| compound | case | method | d_max(Ru-C) within the adsorbate [angstrom] | longest carbon-carbon bond length in the adsorbate [angstrom] |
|---|---|---|---|---|
| RuCp2 adsorbed on Al-terminated RuAl(100) precovered with 3.1 CH3CH(CH2)CH3 per nm² | 1.61 nm² cell | rev-vdW-DF2 | 2.19 | 1.44 |